DFT results

According to HSE06 on r2SCAN geometries, an In atom (bonded to 4 O; to 5 O without the defect; 3.85 Å from the defect) at an O vacancy (charge +2; the missing O was bonded to 1 In, 1 Ga and 2 Zn; nearest metals Zn at 2.2 Å, In at 2.5 Å, Ga at 2.7 Å, Zn at 3.0 Å and In at 3.5 Å) in amorphous InGaZnO4 cooled from the melt at 3 K/ps (remark: such values missed their lab check, which had only other elements; a learned potential made the glass; includes a lasting rearrangement of the glass) has a ¹¹⁵In quadrupole coupling C_Q (eQV_zz/h) of 237 MHz.